* bare W(110), reaction Mo(CO)6 → Mo(CO)5* + CO* at a full inhibitor layer of methanethiol (bound by MeSH → CH3S* + ½ H2; 8.1 per nm²), 1.48 nm² cell: r²SCAN+rVV10 (remark: not checked against measurements; a higher saddle may lie on the way; other bonds change too; the inhibitors move aside, over an unknown barrier; the top may be a constrained point on the way into the layer) ETS relative to the separated reactants 2.68 eV, ETS(inhibited) − ETS(uninhibited), each at its best site 8.29 eV
* non-crystalline SiO2 with 4.1 surface OH groups per square nanometer, reaction RuCpEt(CO)2 → Ru(C5H5)Et(CO)* + CO (RuCpEt(CO)2 = dicarbonyl(cyclopentadienyl)(ethyl)ruthenium) at a full inhibitor layer of (dimethylamino)trimethylsilane (bound by SiMe3(NMe2) + H* → SiC3H9* + C2H7N; 2.8 per nm²), 1.45 nm² cell: HSE06-D3(BJ)//r²SCAN+rVV10 (remark: not checked against measurements; from a constrained structure, not a true saddle; one patch of a glass that a learned potential made; the slab has a lower form) ETS relative to the separated reactants 4.23 eV, Ea from the adsorbed state 4.85 eV, ETS(inhibited) − ETS(uninhibited), each at its best site 2.93 eV
* non-crystalline Al2O3 with 7.2 surface OH groups per square nanometer, reaction O-H* + Mo(PhEt)2 → O-Mo(PhEt)(PhEt·H)* (Mo(PhEt)2 = bis(ethylbenzene)molybdenum) at a full inhibitor layer of aniline (bound by aniline + OH* → C6H6N* + H2O; 4.5 per nm²), less one molecule per cell,, 1.11 nm² cell: optB88-vdW//r²SCAN+rVV10 (remark: not checked against measurements; from a constrained structure, not a true saddle; one patch of a glass that a learned potential made; the slab has a lower form) ETS relative to the separated reactants 5.86 eV, Ea from the adsorbed state 7.03 eV, ETS(inhibited) − ETS(uninhibited), each at its best site 5.83 eV
* non-crystalline Ta2O5 with 4.7 surface OH groups per square nanometer, reaction [C4H9S]* + MoCl5 → Cl* + [C4H9S]MoCl4 at a full inhibitor layer of butanethiol (bound by BuSH + OH* → C4H9S* + H2O; 3.1 per nm²), 1.27 nm² cell: r²SCAN+rVV10 (remark: not checked against measurements; a higher saddle may lie on the way; from a constrained structure, not a true saddle; one patch of a glass that a learned potential made; other bonds change too; the products lie above the transition state; the slab has a lower form) ETS relative to the separated reactants -1.20 eV
* pristine Cu(111), reaction [C5H4N]* + Hf(MeCp)2Me(OMe) → Me* + [C5H4N]Hf(MeCp)2(OMe)* (Hf(MeCp)2Me(OMe) = methoxo(methyl)bis(methylcyclopentadienyl)hafnium) at a full inhibitor layer of pyridine (bound by pyridine → C5H4N* + ½ H2; 4.7 per nm²), less one molecule per cell,, 1.48 nm² cell: r²SCAN+rVV10 (remark: not checked against measurements; from a constrained structure, not a true saddle) ETS relative to the separated reactants 1.79 eV, Ea from the adsorbed state 2.79 eV
* pristine Ru(0001), reaction Ru(EtCp)2 → C14H17Ru* + H* (by C-H scission; Ru(EtCp)2 = bis(ethylcyclopentadienyl)ruthenium) at a full inhibitor layer of trimethylamine (bound by NMe3 → C3H8N* + ½ H2; 3.2 per nm²), 1.57 nm² cell: r²SCAN+rVV10 (remark: not checked against measurements; an unconfirmed saddle) ETS relative to the separated reactants 0.47 eV, Ea from the adsorbed state 1.31 eV, ETS(inhibited) − ETS(uninhibited), each at its best site 2.77 eV
* amorphous Si3N4 with 4.3 NH2 and 4.3 NH per nm², reaction N-H* + Hf(OtBu)4 → N-Hf(OtBu)3* + tBuOH (Hf(OtBu)4 = tetrakis(tert-butoxo)hafnium) at a full inhibitor layer of butanal (bound by butanal → C4H8O*; 0.9 per nm²), 1.16 nm² cell: ωB97M-V//r²SCAN+rVV10 (remark: not checked against measurements; an unconfirmed saddle; its edge-sharing tetrahedra may be unusually reactive; one patch of a glass that a learned potential made; the slab has a lower form) ETS relative to the separated reactants -1.01 eV, ETS(inhibited) − ETS(uninhibited), each at its best site 0.06 eV
* Cu2O(100) surface bearing 5.6 bridging OH groups per nm², representing the native oxide of copper, reaction Ru(tmm)(CO)3 → Ru(tmm)(CO)2* + CO (Ru(tmm)(CO)3 = tricarbonyl(trimethylenemethane)ruthenium) at a full inhibitor layer of (dimethylamino)trimethylsilane (bound by SiMe3(NMe2) + H* → SiC3H9* + C2H7N; 2.8 per nm²), 1.43 nm² cell: optB88-vdW//r²SCAN+rVV10 (remark: not checked against measurements; from a constrained structure, not a true saddle) ETS relative to the separated reactants 3.43 eV, Ea from the adsorbed state 3.88 eV, ETS(inhibited) − ETS(uninhibited), each at its best site 2.77 eV